Computed values

## Rh2O3(II)-type Fe2O3, (100)-plane biaxial strain: -1.5%
DFT-PBEsol results
density of electronic states g(E) within roughly 0.4 eV on either side of the Fermi level: 0.773 states/eV per atom
spin polarisation near the Fermi level: -79.60 %
largest local spin magnetic moment μ_spin: 0.939 μ_B
experiment: unstrained Fe2O3 (α, corundum, R-3c): ordered moment = 5 μB (for Fe, approximate, neutron diffraction)

## HfTiTa2Si8 (hafnium titanium tantalum silicide) [P2], under +2.25% shear between [001] and [010]
DFT-r2SCAN results
density of electronic states g(E) within roughly 0.4 eV on either side of the Fermi level: 0.251 states/eV per atom
E_strained − E_unstrained: 2.489 meV/atom
τ_shear: 2.350 GPa